Calculated properties

Task: estimate the r²SCAN+U result for MoCr7Cs24O28 in P1.
Answer: calculated density 4.80 g/cm3 and energy relative to competing phases 11 meV/atom

Q: What does r2SCAN give for CdMg2Se3 in Cc?
A: The calculated density is 4.07 g/cm3, the energy relative to competing phases is 4 meV/atom and the atomisation energy per atom is 3.24 eV atom⁻¹.

Q: What does r²SCAN+rVV10 give for orthorhombic inverse perovskite Sr3SiO?
A: The calculated density is 4.02 g/cm3, the energy relative to competing phases is -24 meV/atom and the atomisation energy per atom is 4.23 eV atom⁻¹.

Q: What does r2SCAN give for Ga5Ra3 in P63/mmc?
A: The calculated density is 7.14 g/cm3, the energy relative to competing phases is 43 meV/atom, the atomisation energy per atom is 2.72 eV atom⁻¹ and the DOS at EF is 0.36 per eV per atom.

Q: What does r²SCAN+rVV10 give for AgIn2AsS2 in I-4m2?
A: The calculated density is 5.17 g/cm3, the energy relative to competing phases is 54 meV/atom and the atomisation energy per atom is 3.41 eV atom⁻¹.

Q: What does r2SCAN give for Hf8N7H in Fm-3m?
A: The calculated density is 13.71 g/cm3, the atomisation energy per atom is 7.10 eV atom⁻¹ and the DOS at EF is 0.235 per eV per atom.

Task: estimate the r²SCAN+rVV10 result for half-Heusler BiPtSc.
Answer: calculated density 11.04 g/cm3, atomisation energy per atom 5.31 eV atom⁻¹ and DOS at EF 0.007 per eV per atom

Q: What does r2SCAN give for Ga2Ir in Fm-3m?
A: The calculated density is 10.85 g/cm3, the energy relative to competing phases is 71 meV/atom, the atomisation energy per atom is 4.70 eV atom⁻¹ and the DOS at EF is 0.41 per eV per atom.

Experimentally, Mn3(PO4)2 (phase not stated) has a density of 3.798 g/cm³ (X-ray cell).
Task: estimate the r²SCAN+rVV10 result for Mn3(PO4)2 in P21/c.
Answer: calculated density 3.85 g/cm3, energy relative to competing phases -17 meV/atom and atomisation energy per atom 5.45 eV atom⁻¹

Task: estimate the r²SCAN+rVV10 result for SnCa3Se4 in Pmmm.
Answer: calculated density 4.38 g/cm3, energy relative to competing phases 30 meV/atom and atomisation energy per atom 4.46 eV atom⁻¹

Q: What does r²SCAN+rVV10 give for Sn23Ge8RuTe32 in Cm?
A: The calculated density is 6.35 g/cm3, the energy relative to competing phases is 57 meV/atom, the atomisation energy per atom is 3.29 eV atom⁻¹ and the DOS at EF is 0.01 per eV per atom.

As measured, HgSO4 (Pmn21) has a density of 6.47 g/cm³.
Q: What does r2SCAN give for HgSO4 in Pmn21?
A: The calculated density is 6.39 g/cm3, the energy relative to competing phases is -65 meV/atom and the atomisation energy per atom is 3.60 eV atom⁻¹.

Task: estimate the r2SCAN result for ZnPd2 in Pnma.
Answer: calculated density 10.75 g/cm3, energy relative to competing phases -22 meV/atom, atomisation energy per atom 3.70 eV atom⁻¹ and DOS at EF 0.23 per eV per atom

Q: What does r²SCAN+rVV10 give for Bi2Ra3O in Cmcm?
A: The calculated density is 8.07 g/cm3, the energy relative to competing phases is 50 meV/atom, the atomisation energy per atom is 3.65 eV atom⁻¹ and the DOS at EF is 0.21 per eV per atom.

Q: What does r2SCAN give for Pt12Co4Si16H in Pm (nonmagnetic calculation)?
A: The calculated density is 11.04 g/cm3, the atomisation energy per atom is 5.56 eV atom⁻¹ and the DOS at EF is 0.258 per eV per atom.

Task: estimate the r2SCAN result for SnNi2 in P63/mmc.
Answer: calculated density 9.61 g/cm3, energy relative to competing phases 88 meV/atom, atomisation energy per atom 4.25 eV atom⁻¹ and DOS at EF 0.60 per eV per atom